{"compound": "orthorhombic Co1 K3 O4", "space_group": "#47", "method": "HSE06", "ρ [g/cc]": 2.41}
{"compound": "hexagonal ordered K0.5Na0.5Te", "space_group": "#194", "method": "r2SCAN+rVV10", "ρ [g/cc]": 3.56, "formation energy ΔE_cp relative to the most competing phases [meV per atom]": 58, "cohesive energy E_c [eV atom⁻¹]": 2.66}
{"compound": "orthorhombic calcium manganese aluminum oxide (Ca2MnAlO5)", "space_group": "#62", "method": "r2SCAN+U", "E_f [eV atom⁻¹]": -3.02}
{"compound": "orthorhombic B2 O4 Sr1", "space_group": "#60", "method": "r2SCAN", "magnetic moment [μB/atom]": 0.00}